mBEEF run on MgAs₂ (I4₁22, no. 98), P = 4 GPa finished: cell volume per atom = 22.2 Å³ per atom
PBEsol run on LaHf2Hg3In6 (C2/m) finished: formation energy from the elements = -0.26 eV atom⁻¹
HSE06 run on MoWB (Cmcm, no. 63) finished: cell volume per atom = 12.1 Å³ per atom
PBEsol run on Hf2Mn3Ga (R-3m), +0.5% biaxial strain in the (0001) plane (remark: without LO-TO splitting) finished: ω_max(Γ) = 350 cm⁻¹
r2SCAN run on Mg₄HgSSe₄ (R3m, no. 160) finished: effective mass of electrons = 0.18 m_e
HISS run on BaCuGe₃ (I4mm, no. 107) finished: calculated VBM–CBM gap = 0.00 eV
PBEsol run on cubic barium difluoride, initial symmetry C2/m finished: formation energy from the elements = -3.93 eV atom⁻¹; vs measured: formation enthalpy = -1207.1 kJ/mol (298 K)
HSE06 run on NBT (Imm2, no. 44) (remark: doubtful: this method may have relaxed the cell to another structure than the given one) finished: cell volume per atom = 12.0 Å³ per atom
PBEsol run on WTi₂S₅Te (P3m1, no. 156), using the WMo₂S₅Te cell parameters finished: density of states within about 0.2 eV of the Fermi energy = 0.563 states/eV per atom, spin polarisation in the vicinity of the Fermi level = 26.32 %, maximum local spin moment = 0.464 Bohr magnetons
HSE06 run on Fe2PtPd (P4/mmm) finished: cell volume per atom = 14.1 Å³ per atom
HSE06 run on InAuO₂ (P6₃/mmc, no. 194) finished: cell volume per atom = 14.7 Å³ per atom
PBEsol run on K2NiBr5 (I4mm) finished: density ρ = 3.637 g/cm³, average nearest-neighbour interatomic distance = 2.629 Å, length of lattice vector a = 7.409 Å, c-axis lattice parameter = 8.922 Å, mean bond length between the K site and its 10 nearest neighbours = 3.509 Å
G0W0+BSE run on LiFeF6 (R-3) finished: ground-state direct-exciton binding energy = 3.719 eV, photon energy of the first optically allowed exciton resonance = 3.741 eV
PET-OMat-S (machine-learned potential) run on Ba₂CdB₂O₆ (C2/m, no. 12), +3% [010] uniaxial strain finished: cell volume per atom = 14.3 Å³ per atom
LDA run on TiRuRhAl (F4̄3m, no. 216) finished: cell volume per atom = 13.3 Å³ per atom
r2SCAN run on Sr₃Ca₅As₄ (C2, no. 5) finished: length of lattice vector a = 6.613 Å, lattice parameter b = 16.18 Å, c-axis lattice parameter = 6.610 Å, density ρ = 3.582 g/cm³, average nearest-neighbour interatomic distance = 3.035 Å, interaxial angle β in the conventional cell = 90.26 degrees